Simulation summary

1. GaGeSiAs (R3m): HSE calculated least direct gap 1.32 eV
2. ordered Ta₀.₅Nb₀.₅O₂Br (P2₁/m): HSE calculated least direct gap 2.52 eV